DFT results

intermetallic MgLa$_3$Zn$_4$(10-10) surface (space group R-3m), thickness t = 7.3 Å; DFT-PBEsol; density of states within about 0.2 eV of the Fermi level 0.980 states/eV per atom
intermetallic Ta$_3$Cr (space group P4/mmm); DFT (LDA); density of states within about 0.2 eV of the Fermi level 1.230 states/eV per atom; mean Fermi velocity 4.227 10⁵ m/s
intermetallic Sr$_2$Zn$_2$HgAl (space group P-6m2); DFT-PBEsol; energy of formation -0.29 eV per atom
LaRu$_2$GeP (space group I4mm); PET-OMat-S (machine-learned potential); shear modulus (Hill average) 73.69 GPa; Young's modulus (Hill average) 183.1 GPa; elastic constant C11 242.6 GPa; elastic constant C12 104.7 GPa; elastic constant C13 69.41 GPa; elastic constant C33 143.8 GPa
Ra$_2$TeF$_2$ (space group I4/mmm), antimony incorporated on the tellurium sublattice, 1-in-5 replacement; DFT-HSE06 (remark: doubtful: the cell's symmetry or starting geometry may have kept it from a lower structure); calculated gap between filled and empty levels 0.000 eV
Al$_2$BPAs$_2$ (space group P3m1); DFT-PBEsol; elastic constant C13 47.75 GPa; elastic constant C33 210.5 GPa; elastic constant C44 40.06 GPa; Poisson's ratio (Hill average) 0.272; Vickers hardness (empirical estimate) 6.936 GPa; longitudinal speed of sound in a polycrystal 6.394 km/s
Cu$_2$Al$_4$AsPSe$_4$ (space group C222); DFT-r2SCAN; mean electron mass 0.27 electron masses
cesium cadmium thallium chloride (CsCdTlCl$_6$) (space group P312), (11-20) face, thickness t = 13.6 Å; r2SCAN+D3(BJ)-ATM; ionization potential 7.52 eV
InGaAsSb (space group Pmm2), neutral missing arsenic atom (site 1 of 3), relative to the pure elements, supercell of 24 atoms; DFT-PBEsol; defect formation energy 2.07 eV
intermetallic Hf$_5$AlSn$_2$ (space group C2/c), neutral missing aluminum atom, relative to the pure elements, supercell of 32 atoms; r2SCAN+SOC (remark: doubtful: it includes the strain energy of another functional's geometry); defect formation energy 3.89 eV
tin germanide (SnGe) (space group P6$_3$/mmc), (10-10) face, hydrogen-terminated film, 11.2 Å thick; DFT-PBEsol; calculated band gap 0.36 eV
niobium silicide (Nb$_3$Si$_2$) (space group P4/mbm); r2SCAN-L (remark: doubtful: it includes the strain energy of another functional's geometry); energy of formation -0.62 eV per atom
tin tungsten molybdenum sulfide (SnWMoS$_6$) (space group Cm), nanosheet, 2-layer; rev-vdW-DF2; hole mass (harmonic mean over directions) 0.811 m_e
ZrTi2NiSi4 (space group Pm); DFT-r2SCAN; lattice constant a 5.103 Å; lattice constant b 3.689 Å; lattice constant c 6.313 Å
YCd$_2$SbO$_6$ (space group R3), molybdenum incorporated on the antimony sublattice, 1-in-4 replacement; DFT-PBEsol; net spin moment of the cell 0.926 μB; largest spin moment on one atom 0.504 μB
ScZr3Cu4 (space group P4/mmm), (110) surface, 9.1 Å film; DFT-r2SCAN; surface energy 1.55 J/m²